1. HfAu₄Ga(100) surface (space group Cmmm), 7.3-Å-thick slab: DFT (PBEsol) work function φ 4.8 eV
2. Ir₂CuO₆(100) surface (space group P4₂/mnm), 6.7-Å-thick slab: DFT (PBEsol) work function φ 6.4 eV
3. Zr₂RuZn(110) surface (space group P4/mmm), 6.9-Å-thick slab: DFT (PBEsol) work function φ 4.1 eV
4. Pt2Si3 (space group P63/mmc), (10-10) surface, 13.5 Å film: r2SCAN meta-GGA work function φ 5.0 eV
5. Au2Cu2Sn (space group P4/mbm), (100) surface, 3.5 Å film: DFT (PBEsol) work function φ 4.5 eV
6. Pt₃Au₂Cu₄(001) surface (space group C2/m), 15.6-Å-thick slab: DFT (PBEsol) work function φ 5.2 eV
7. BaIr4In6, (001) film, about 10 Å thick (on the ordered crystal's own axes): optB88-vdW work function φ 4.2 eV
8. NbWO₄(110) surface (space group I4₁md), 9.8-Å-thick slab: r2SCAN+rVV10 work function φ 5.0 eV
9. Y₂RhSi₂(100) surface (space group P4/mbm), 9.7-Å-thick slab: r2SCAN meta-GGA work function φ 3.4 eV
10. HfTiN₂(101̄0) surface (space group P3̄m1), 3.6-Å-thick slab: DFT (PBEsol) work function φ 3.4 eV
11. Ca₅Zn₄Ga(110) surface (space group P4/mmm), 10.2-Å-thick slab: DFT-LDA work function φ 3.1 eV
12. AuAg₃In(112̄0) surface (space group R3m), 8.9-Å-thick slab: DFT-LDA work function φ 4.3 eV
13. TiNbCAs(112̄0) surface (space group P3̄m1), 6.5-Å-thick slab: DFT (PBEsol) work function φ 4.2 eV
14. LaFe₂Si(112̄0) surface (space group R3m), 5.9-Å-thick slab: r2SCAN+SOC (remark: doubtful) work function φ 3.6 eV
15. HfTiMnRh, thin film exposing the (110) face, thickness of about 9 Å, with substitution of the outermost Mn by Co: r2SCAN meta-GGA (remark: doubtful: a missing or small moment may come from starting with too little spin, or none) work function φ 4.2 eV
16. PtSeTe(010) surface (space group P2₁/m), 7.8-Å-thick slab: HSE06 hybrid DFT work function φ 5.2 eV